Calculated properties

With r²SCAN, we obtain for NpAm2N4 in Pbam, No. 55 a 6d-projected electron count per Np site in the occupied bands of 1.8, a centroid of the occupied Np 6d PDOS (EF = 0) of -3.54 eV, a 5f-projected electron count per Np site in the occupied bands of 3.8, a centroid of the occupied Np 5f PDOS (EF = 0) of -1.57 eV, a 6d-projected electron count per Am site in the occupied bands of 1.4 and a centroid of the occupied Am 6d PDOS (EF = 0) of -3.12 eV.
Calculations on Co5Ni3Al18 in Cm, No. 8 with r²SCAN yield an atomic volume of 13.6 Å^3/atom.
Calculations on CaAuAl3 in I4mm, No. 107 with r²SCAN yield a Re εr at 633 nm wavelength of -0.85 and an ε2 at 633 nm of 26.
With r²SCAN, we obtain for CaRu4P3 in P4/mmm, No. 123 a reflectivity (450 nm) of 48 %, a reflectivity (550 nm) of 39 %, a reflectivity (633 nm) of 41 % and a reflectivity (650 nm) of 43 %.
Calculations on SrNiRu2O8 in C2/m, No. 12 with r2SCAN+U yield an electron effective mass m* of 4.10 mₑ.
With r²SCAN, we obtain for Ti4SiBi2 in I4/mcm, No. 140 a slope of ln(magnetic moment) vs. ln(volume) of 3.65 and a bulk modulus (K) of 86.0 GPa.
Calculations on Sr2InNpO6 in P21/c, No. 14 with r2SCAN+U yield a ⟨V_Bader⟩(Sr) of 16.7 Å3, a ⟨V_Bader⟩(In) of 11.6 Å3, a ⟨V_Bader⟩(Np) of 14.7 Å3 and a ⟨V_Bader⟩(O) of 14.4 Å3.
With r²SCAN, we obtain for Y4AgIn3 in P4/mmm a L* of 80, a CIE a* of -2, a CIELAB b* of 0.00 and a C*ab of 2.
Calculations on Y3ScSb2 in Ibam, No. 72 with r2SCAN+rVV10 yield a principal EFG component Vzz at the Sc site of 0.42 ×10²¹ V/m², a quadrupole asymmetry parameter for scandium of 0.81, a magnitude of the Sc quadrupole coupling constant of 2.25 MHz, a highest Sc NQR frequency of 0.448 MHz, a principal EFG component Vzz at the Sb site of 3.05 ×10²¹ V/m² and a quadrupole asymmetry parameter for antimony of 0.59.
With r²SCAN, we obtain for Ti2MnAg in P4/mmm, No. 123 an unscreened Drude plasma frequency ħω_p of 3.98 eV, a lowest principal unscreened plasma frequency of 3.52 eV, a lowest bulk plasmon energy of 11.36 eV, a solar-weighted absorptance of an optically thick sample of 42 %, a daylight transmittance of a 10 nm film of 19 % and a spectral extent of optical hyperbolicity of 0.00 eV.
Calculations on Pu3PN3 in R-3, No. 148 with r²SCAN yield a volume magnetization μ0M of 1.09 T.
With r²SCAN, we obtain for CaTiGeO5 in C2/c, No. 15 an electron DOS effective mass of 1.3 mₑ, an electron effective density of states (Nc) at room temperature of 3.7e+19 per cm³, an energy separation to the next conduction band of 0.22 eV, a hole mass of 3.0 mₑ, a density-of-states mass md* for holes of 6.3 mₑ and an effective density of states in the valence band at room temperature of 3.9e+20 per cm³.
Calculations on Ni5S4 in I-42m, No. 121 with r²SCAN yield an average partial charge on nickel by Bader partitioning of 0.50 e and an average partial charge on sulfur by Bader partitioning of -0.63 e.
With r²SCAN, we obtain for V5As3 in Pnma, No. 62 a net spin moment of 0.00 Bohr magnetons per atom.
With r2SCAN+rVV10, we obtain for C2H4F7OSb in P21/c a computed direct band gap of 6.03 eV and a computed band gap in the presence of spin-orbit coupling of 6.03 eV.
Calculations on Sr2Hf3S8 in C2/m, No. 12 with r2SCAN+rVV10 yield a computed hydrostatic deformation potential of the lowest direct gap (dE/d ln V) of 1.52 eV and a bulk modulus (K) of 57.8 GPa.
Calculations on HfTi3C2S2 in P3m1, No. 156 with r²SCAN yield an average partial charge on hafnium by Bader partitioning of 1.85 e, an average partial charge on titanium by Bader partitioning of 1.66 e, an average partial charge on carbon by Bader partitioning of -2.08 e and an average partial charge on sulfur by Bader partitioning of -1.33 e.
With r²SCAN, we obtain for SrPt2CuGa in I-4m2, No. 119 a ħω_p of 4.38 eV, a root mean square (RMS) electron velocity on the Fermi surface of 5.89 ×10⁵ m/s, a resistivity–mean free path product (ρλ) of 16.7 ×10⁻¹⁶ Ω m², an ωp,min of 3.51 eV, an ωp,max of 4.75 eV and a ρλ product along the best axis of 14.3 ×10⁻¹⁶ Ω m².
Calculations on SrCa2MgNi in P4/mmm, No. 123 with r²SCAN yield a principal EFG component Vzz at the Ni site of -5.44 ×10²¹ V/m², a quadrupole asymmetry parameter for nickel of 0.00, a magnitude of the Ni quadrupole coupling constant of 21.3 MHz and a highest Ni NQR frequency of 10.7 MHz.
Calculations on SbAtBr2 in C2/m, No. 12 with r2SCAN shifted to the HSE06 gap + SOC yield a computed energy difference ΔE (absorption onset minus band gap) of 0.07 eV, a direct absorption edge (α = 10 μm⁻¹) of 2.22 eV, an α at 589 nm (direct transitions only) of 4.7 per μm and a theoretical maximum power conversion efficiency of a 0.5 μm thick solar cell from direct absorption of 24.2 %.
Calculations on ScZrPd in P4mm, No. 99 with r²SCAN yield a shear modulus μ of 37.7 GPa, a modulus of elasticity of 101 GPa, a Poisson's coefficient ν of 0.34, a crystal density of 6.73 g/cm³, a bulk modulus (K) of 101 GPa and an elastic anisotropy (universal index) of 1.1.
Calculations on Rb2TlGe2Cl7 in C2/m, No. 12 with r2SCAN+rVV10 yield an energy separation ΔE to the next valence band of 0.45 eV.
With r²SCAN, we obtain for Mg2Rh5CuSi2 in P4/mbm a spectral extent of optical hyperbolicity of 0.00 eV and an average interband ε₂ between 800 and 2500 nm of 36.
Calculations on Ba2CuMgMo2F14 in C2/c, No. 15 with HSE06 yield a maximum absolute local magnetic moment on Mo (atomic-sphere integration) of 1.70 μ_B and a maximum absolute local magnetic moment on Cu (atomic-sphere integration) of 0.81 μ_B.
With r²SCAN, we obtain for Ca8Mg2Pt in C2/m, No. 12 a N(EF) of 1.01 per eV per atom.
Calculations on Ti2Cu in I4/mmm, No. 139 with r²SCAN yield a ħω_p of 3.50 eV, a root mean square (RMS) electron velocity on the Fermi surface of 3.95 ×10⁵ m/s, a resistivity–mean free path product (ρλ) of 17.1 ×10⁻¹⁶ Ω m², an ωp,min of 3.13 eV, an ωp,max of 3.67 eV and a ρλ product along the best axis of 15.2 ×10⁻¹⁶ Ω m².
Calculations on CaAg2RhF8 in P2/m, No. 10 with r²SCAN yield a ⟨V_Bader⟩(Ag) of 17.5 Å3, a ⟨V_Bader⟩(Ca) of 12.2 Å3, a ⟨V_Bader⟩(Rh) of 11.7 Å3 and a ⟨V_Bader⟩(F) of 13.5 Å3.
Calculations on Y4CAsSe2 in P2/m, No. 10 with r²SCAN yield a 4d-projected electron count per Y site in the occupied bands of 1.9, a 2p-projected electron count per C site in the occupied bands of 3.4, a centroid of the occupied C 2p PDOS (EF = 0) of -2.06 eV, a 4s-projected electron count per As site in the occupied bands of 1.4, a centroid of the occupied As 4s PDOS (EF = 0) of -11.33 eV and a 4p-projected electron count per As site in the occupied bands of 3.9.
With r²SCAN, we obtain for LaIrAl4 in Pmma an atomic volume of 19.2 Å^3/atom.
Calculations on Cu2Zn7Ga2 in C2/m, No. 12 with r²SCAN yield an imaginary dielectric function ε2 (interband only) at 0.5 eV of 148, an imaginary dielectric function ε2 (interband only) at 0.75 eV of 111, an imaginary dielectric function ε2 (interband only) at 1 eV of 69, an imaginary dielectric function ε2 (interband only) at 1.25 eV of 49, an imaginary dielectric function ε2 (interband only) at 1.5 eV of 39 and an imaginary dielectric function ε2 (interband only) at 2 eV of 33.
With r²SCAN, we obtain for Fr2AgScF6 in Fm-3m, No. 225 an energy separation ΔE to the next valence band of 0.00 eV.
With r2SCAN+rVV10, we obtain for SrAgBi in P63/mmc, No. 194 a D(EF) with spin-orbit interaction of 0.02 per eV per atom.